| formula | symmetry | system | method | remark | result |
|---|---|---|---|---|---|
| a-InZnO (In:Zn = 2:1) | - | O atom (bonded to 3 In and 1 Zn; to 4 In without the defect; 3.03 Å from the defect) at an O vacancy (charge +2; the missing O was bonded to 4 In; nearest metals In at 2.4 Å, In at 2.4 Å, In at 2.7 Å, In at 2.9 Å and Zn at 3.6 Å) | HSE06 on r2SCAN geometries | such values missed their lab check; a learned potential made the glass | NQCC C_Q for ¹⁷O -2.98 MHz |
| CH3 adsorbed on Si-terminated tetragonal WSi2(112) precovered with 18.5 W per nm² | - | 1.24 nm² cell | rev-vdW-DF2 | the layer is metastable | closest C(ads)–W(surf) contact 2.21 Å; closest H(ads)–W(surf) contact 2.04 Å; r<sub>max</sub>(C–H), adsorbate-internal bonds 1.16 Å |
| a-InZnO (In:Zn = 1:5) | - | Zn atom (bonded to 4 O; 2.74 Å from the defect) at interstitial H (charge -1; as a hydroxyl; nearest metals Zn at 2.4 Å, Zn at 2.5 Å, Zn at 2.7 Å, Zn at 2.8 Å and Zn at 2.8 Å) | HSE06 on r2SCAN geometries | such values missed their lab check; a learned potential made the glass; it may ionize in a larger cell; metals trap two of the electrons, and in HSE06 such forms are almost never as stable as charge +1 | ⁶⁷Zn quadrupole coupling constant (C_Q) -26.3 MHz |
| α-Al2O3 | R-3c | N on O's site next to Y on Al's site, charge 0, spin 1/2, about C1 symmetry, nucleus: O with 4 Al at 1.86 to 1.98 Å, 2.63 Å from the atom with the most spin | HSE06 hybrid DFT | - | net p-electron spin within the atom's projector augmented-wave sphere 0.025 electrons |
| gaseous BMe(AsH3) | - | name: (arsine)(methyl)boron | binary-encounter-Bethe (BEB) theory on G0W0 levels//ωB97X-D3(BJ) | not checked against measurements; a ground state's spin is unsure | total cross section for ionization by electron impact at 10 eV 0.543 Å²; total cross section for ionization by electron impact at 12 eV 1.29 Å²; total cross section for ionization by electron impact at 15 eV 2.74 Å²; total cross section for ionization by electron impact at 20 eV 5.60 Å²; total cross section for ionization by electron impact at 30 eV 9.16 Å²; total cross section for ionization by electron impact at 50 eV 11.4 Å² |
| amorphous Si2N2O with 1.7 NH2, 3.4 OH and 3.4 NH per nm² | - | etch step (*NH)(*O)Si(OH)2 + H2O(g) → (*NH)Si(OH)3 + *OH (H2O breaking the Si-O back bond, with a neighbouring group of the surface as the proton's relay; once the site has reacted with 1 H2O), at the Si that starts bonded to O at 1.62, O at 1.63, O at 1.66 and N at 1.71 Å, whose 1.66 Å bond breaks, 1.18 nm² cell | r2SCAN+rVV10 | this method missed its lab check on barriers; its edge-sharing tetrahedra may be unusually reactive; one patch of a glass that a learned potential made; one site of one small amorphous model; the surface is metastable, as it has a lower form | forward barrier from the adsorbed state 2.02 eV; ΔE‡ measured from the separated reactants 1.27 eV; reverse barrier height 0.95 eV |
| rutile SnO<sub>2</sub> | - | Zn incorporated on the Sn sublattice, charge -1, spin 1/2, about Cs symmetry, nucleus: Sn with 6 O at 2.02 to 2.09 Å, 4.82 Å from the atom with the most spin, mean of 2 alike | HSE06 hybrid DFT | the isotropic part lacks core polarization | A(¹¹⁹Sn) principal value (smallest in magnitude) 11.5 MHz; intermediate-magnitude principal value of the ¹¹⁹Sn hyperfine tensor 14.1 MHz; tin-119 hyperfine tensor eigenvalue with the largest absolute value 14.1 MHz |
| Si(110), with one F on each top Si atom | - | etch step (*Si)(*SiF)2SiF + H2O(g) → (*Si)(*SiF)2Si(OH) + HF(g) (H2O replacing F), 1.25 nm² cell | r2SCAN+rVV10 | not checked against measurements | E<sub>ads</sub> of the reactant (negative if bound) -0.43 eV; reaction energy from separated reactants to separated products 0.20 eV; energy of reaction from infinitely separated reactants to surface-bound products prior to desorption 0.32 eV |
| ZnGaInO<sub>4</sub> | P2/m, monoclinic | Al incorporated on the Zn sublattice paired with an O self-interstitial, with its cations ordered, net spin 1 μB at charge 0 and 0 μB at charge -1 | HISS | one charge is never the lowest (negative U) | mass-weighted lattice relaxation ΔQ between the 0 and -1 charge states 3.94 amu^½ Å; largest single-atom relaxation between charge states 0 and -1 0.33 Å |
| amorphous Ga-Zn oxide (Ga:Zn = 5:1) | - | O atom (bonded to 2 Ga and 1 Zn; 2.78 Å from the defect) at an O vacancy (charge +2; the missing O was bonded to 2 Ga and 1 Zn; nearest metals Ga at 2.1 Å, Ga at 2.5 Å, Zn at 2.6 Å, Ga at 2.9 Å and Ga at 3.3 Å) | r2SCAN meta-GGA | such values missed their lab check; a learned potential made the glass; includes a lasting rearrangement of the glass | NQCC C_Q for ¹⁷O 4.91 MHz; electric-field-gradient (EFG) asymmetry η 0.17 |
| Y-doped wurtzite AlN with Y on 8.33% of cation sites | - | (0001) film at -1% biaxial strain, one quasi-random Al44Y4N48 cell, lowest unconstrained path found for polarization reversal in 48 formula units | HSE06 on r2SCAN+rVV10 geometries | not checked against measurements | polarization switching barrier 70.4 meV per formula unit |
| VC | Fm-3m, cubic | O interstitial, O takes a site of C and pushes that atom out, under 1 bar of O2, if no compound forms | RPBE on rescaled r2SCAN geometries | not checked against measurements; run without spin, though r2SCAN would give the crystal moments | log10 of the oxygen solubility (atoms per host atom) at 100 °C -11.5; log10 of the oxygen solubility (atoms per host atom) at 400 °C -8.1; log10 of the oxygen solubility (atoms per host atom) at 800 °C -6.4 |
| gaseous WCl5(OH) | - | name: pentachloro(hydroxo)tungsten | CCSD(T)//ωB97X-D3(BJ) | not checked against measurements | IP_vert 10.96 eV; adiabatic ionization energy 9.94 eV; vertical electron affinity 3.70 eV; adiabatic electron affinity E<sub>ea</sub> 4.00 eV; VDE of the anion 4.11 eV |
| aqueous cleavage of the Ge-N bond of Ge(OH)3-NHGeH3 (a cluster model of germanium oxynitride) by water | - | 3 further explicit waters, in pure water, associative path | ωB97M-V/C-PCM//B3LYP-D4 | this method missed its lab check | free energy of activation ΔG<sub>act</sub> (25 °C, max. rise from reactants or any prior minimum) 57.0 kJ/mol; log10(k<sub>Eyring</sub>/s⁻¹) per bond at 25 °C in pure water 2.8 |
| otherwise bare Si(001)-2×1 surface with a full top layer of Ge atoms | - | neutral As atom on Si's site, 2.36 nm² cell | RPBE//r2SCAN+rVV10 | r2SCAN+rVV10 missed its lab check; may include the trapping of the dopant's carrier; the reference's carrier lies at the surface, so it depends on that one's depth | segregation energy from the ninth to the second atomic layer, negative if favourable -0.58 eV |
| rock-salt CaO with 2 Sr for Ca in 16 formula units | - | one quasi-random cell, stress-free, space group Fmmm | HSE06 on r2SCAN+rVV10 geometries | not checked against measurements | theoretical band gap 5.23 eV |
| initially clean α-MoO<sub>3</sub>(010) surface after adsorption of 0.8 HCl molecules per nm² | - | 1.29 nm² cell | r2SCAN+rVV10 | the slab may be too thin | back bonds broken per computational cell 0 |
| amorphous SiO<sub>2</sub> with a surface Si-CH<sub>3</sub> density of 4.1 nm⁻² | - | C atom (in C12H28HfO4; bonded to H, O and 2 C; one of 4 alike) of reacted Hf(OiPr)4 (split into C9H21HfO3 (on O) and C3H7O (on Si)), coverage 0.34 per nm² | PBEsol ΔSCF on r2SCAN+rVV10 geometries | not checked against measurements; one small patch, and a learned potential made the glass; other products may be lower | core-level C 1s binding-energy shift (relative to C bonded to H, O and 2 C in gaseous Hf(OiPr)4) -0.42 eV |
| ZrO<sub>2</sub> (polar orthorhombic Pca2₁) doped with Nd on 6.25% of the cation sublattice and charge-balanced by vacancies on 1.56% of O sites | - | (111) film at -2% biaxial strain, one quasi-random Zr30Nd2O63 cell, single domain, axis 1 the long one and 3 along the polarization as counted from fluorite | r2SCAN+rVV10 | functionals disagree widely | clamped-ion piezoelectric coefficient e33 0.61 C/m2; internal-strain contribution to the piezoelectric constant e33 -2.50 C/m2 |
| cubic BN | - | Cu incorporated on the B sublattice, charge -1, spin 1/2, about Cs symmetry, nucleus: N with 3 B at 1.49 to 1.51 Å and 1 Cu at 1.81 Å, 1.81 Å from the atom with the most spin, mean of 2 alike | DD-PBE0 on HSE06 geometries | - | isotropic part of the nitrogen-14 hyperfine tensor 5.97 MHz; nitrogen-14 anisotropic hyperfine parameter (A∥ − a)/2 4.95 MHz; e²Qq/h (¹⁴N) -1.81 MHz; spin density integrated over the atom's Voronoi cell 0.075 electrons |
| an O vacancy near the interface of SiO2 on Si0.5Ge0.5(001) strained to Si | - | 0.9 Å into the Si0.5Ge0.5 from interface 1, total charge 0, reaction: Si-Si + H2O → Si-OH + H-Si | r2SCAN+rVV10 + transition-state theory with a kT/h prefactor | one path at one site in one model; the bonds that change differ from those named; the reactants have a lower arrangement; not checked against measurements | log10(k<sub>forward</sub> [s⁻¹]), ZPE included, at 125 °C 9.6; log10(k<sub>forward</sub> [s⁻¹]), ZPE included, at 400 °C 11.2 |
| HfZrO4 | Cmmm | Se on O's site, on the 4j site with 2 Hf + 1 Zr neighbours at a mean 2.10 Å | HSE06 hybrid DFT | - | Se–O nearest-neighbour bond length for charge +6 1.66 Å; off-centre displacement of the Se atom at charge +6 1.74 Å; Se–O nearest-neighbour bond length for charge +4 1.74 Å; off-centre displacement of the Se atom at charge +4 1.67 Å; Se–Zr nearest-neighbour bond length for charge 0 2.50 Å; off-centre displacement of the Se atom at charge 0 0.70 Å |
| Ni2Al3 | P-3m1 | Ti migration by the vacancy mechanism, on Ni's site, paired with a vacancy of Ni | PBEsol on r2SCAN geometries | the same calculation in r2SCAN missed its lab check; an upper bound | Q at fixed vacancy concentration 1.03 eV |
| GaN | - | In incorporated on the Ga sublattice paired with a Ga self-interstitial, charge +1, atom: N with 3 Ga at 1.92 to 1.94 Å and 1 In at 2.11 Å, 2.1 Å from the defect | HSE06 ΔSCF on r2SCAN geometries | such values missed their lab check | ΔBE(N 1s) vs. defect-free bulk 0.23 eV |